Calculated properties

According to G0W0@ωB97X-D3(BJ)//ωB97X-D3(BJ), gaseous MoClBr2 (name: dibromochloromolybdenum) (remark: not checked against measurements) has an ionization energy of occupied level 1, counted from the highest, degenerate levels grouped of 9.1 eV, an ionization energy of occupied level 2, counted from the highest, degenerate levels grouped of 9.7 eV, an ionization energy of occupied level 3, counted from the highest, degenerate levels grouped of 11.1 eV, an ionization energy of occupied level 4, counted from the highest, degenerate levels grouped of 11.4 eV, an ionization energy of occupied level 5, counted from the highest, degenerate levels grouped of 11.7 eV and an ionization energy of occupied level 6, counted from the highest, degenerate levels grouped of 12.1 eV.
At the G0W0@ωB97X-D3(BJ)//ωB97X-D3(BJ) level, gaseous SiMe2(NCO) (name: (isocyanato)dimethylsilicon) (remark: not checked against measurements) shows an ionization energy of occupied level 1, counted from the highest, degenerate levels grouped of 8.0 eV, an ionization energy of occupied level 2, counted from the highest, degenerate levels grouped of 10.8 eV, an ionization energy of occupied level 3, counted from the highest, degenerate levels grouped of 11.5 eV, an ionization energy of occupied level 4, counted from the highest, degenerate levels grouped of 11.8 eV, an ionization energy of occupied level 5, counted from the highest, degenerate levels grouped of 12.2 eV and an ionization energy of occupied level 6, counted from the highest, degenerate levels grouped of 13.6 eV.
At the G0W0@ωB97X-D3(BJ)//ωB97X-D3(BJ) level, gaseous Cr(CO)5(NCMe) (name: (acetonitrile)pentacarbonylchromium) (remark: not checked against measurements) shows an ionization energy of occupied level 1, counted from the highest, degenerate levels grouped of 7.1 eV, an ionization energy of occupied level 2, counted from the highest, degenerate levels grouped of 7.5 eV, an ionization energy of occupied level 3, counted from the highest, degenerate levels grouped of 13.1 eV, an ionization energy of occupied level 4, counted from the highest, degenerate levels grouped of 13.4 eV, an ionization energy of occupied level 5, counted from the highest, degenerate levels grouped of 13.8 eV and an ionization energy of occupied level 6, counted from the highest, degenerate levels grouped of 13.9 eV.
At the G0W0@ωB97X-D3(BJ)//ωB97X-D3(BJ) level, gaseous NbCl5(CO) (name: carbonylpentachloroniobium) (remark: not checked against measurements) shows an ionization energy of occupied level 1, counted from the highest, degenerate levels grouped of 10.9 eV, an ionization energy of occupied level 2, counted from the highest, degenerate levels grouped of 11.6 eV, an ionization energy of occupied level 3, counted from the highest, degenerate levels grouped of 11.8 eV, an ionization energy of occupied level 4, counted from the highest, degenerate levels grouped of 13.0 eV, an ionization energy of occupied level 5, counted from the highest, degenerate levels grouped of 13.7 eV and an ionization energy of occupied level 6, counted from the highest, degenerate levels grouped of 13.8 eV.
At the G0W0@ωB97X-D3(BJ)//ωB97X-D3(BJ) level, gaseous Mg(O2CH)2 (name: bis(formato)magnesium) shows an ionization energy of occupied level 1, counted from the highest, degenerate levels grouped of 12.0 eV.
At the G0W0@ωB97X-D3(BJ)//ωB97X-D3(BJ) level, gaseous AlCl2(NEt2) (name: dichloro(diethylamido)aluminium) shows an ionization energy of occupied level 1, counted from the highest, degenerate levels grouped of 9.0 eV.
According to G0W0@ωB97X-D3(BJ)//ωB97X-D3(BJ), gaseous PHF2 (name: difluorophosphine) has an ionization energy of occupied level 1, counted from the highest, degenerate levels grouped of 11.0 eV, an ionization energy of occupied level 2, counted from the highest, degenerate levels grouped of 15.3 eV, an ionization energy of occupied level 3, counted from the highest, degenerate levels grouped of 15.8 eV, an ionization energy of occupied level 4, counted from the highest, degenerate levels grouped of 16.4 eV, an ionization energy of occupied level 5, counted from the highest, degenerate levels grouped of 17.5 eV and an ionization energy of occupied level 6, counted from the highest, degenerate levels grouped of 18.2 eV.
According to G0W0@ωB97X-D3(BJ)//ωB97X-D3(BJ), gaseous InF3(py) (name: trifluoro(pyridine)indium) has an ionization energy of occupied level 1, counted from the highest, degenerate levels grouped of 11.1 eV.